Computed values

| formula | symmetry | method | volume [Å³ per atom] |
|---|---|---|---|
| tetragonal BeZnTe2 | P-4m2, No. 115 | PET-OMAD-S (machine-learned potential) | 25.0 |